SiPbN2F2 (Cmmm); GGA-PBEsol (remark: doubtful); shortest bond length from Pb to its first coordination sphere 2.026 Å; maximum distance from Pb to its first-shell neighbors 2.026 Å